## Pt<sub>2</sub>PdTa [I4/mmm, tetragonal], temperature: 1000
PET-OMAD, anharmonic (SCPH), on a structure that the potential relaxed and DFT didn't results
lowest static mode wavenumber in the superlattice at 1000 K from SCPH using a machine-learned force field: 36 cm⁻¹
static ω of the softest cell-doubling phonon (T = 1000 K, SCPH, ML potential): 77 cm⁻¹
lowest static optical phonon frequency at Γ (SCPH, ML potential, 1000 K): 116 cm⁻¹
anharmonicity metric σ<sub>A</sub> (MLFF-based SCPH, T = 1000 K): 0.30
SCPH atomic volume at 1000 K using a machine learning interatomic potential: 15.56 Å3/atom
F<sub>vib</sub>(1000 K, SCPH, MLIP): -432.8 meV/atom